DFT results

According to SevenNet-0 (machine-learned potential), Ga4Al3PAs6 (R3m, no. 160) (+1.5% uniaxial deformation along [0001]) has an E_strain of 1.487 meV/atom and a tension-positive uniaxial stress of 1.376 GPa.